Task: estimate the ωB97X-D3(BJ) result for gaseous IrOF3⁺ (doublet, cation of: trifluorooxoiridium).
Answer: largest F–Ir–O bond angle 118 °